First-principles data

[DD-RSH-CAM] monoclinic BiSbTe3 (P2/m), substitutional rhodium impurity at the bismuth site, atomically ordered alloy (remark: this method missed its lab check): stable dopant charge state q (the only one) = 0.00 e
[DD-RSH-CAM] cubic Ga7AlAs8 (F-43m), substitutional lanthanum impurity at the gallium site, atomically ordered alloy, substitution at the 4a Wyckoff site, 4 neighbouring As atoms, average site–As distance 2.46 Å (remark: a further charge may be stable): stable dopant charge state q (the only one) = 0.00 e
[HSE] InAl3As4 (P-43m), Sc on Al's site, an ordered alloy: stable dopant charge state q (the only one) = 0.00 e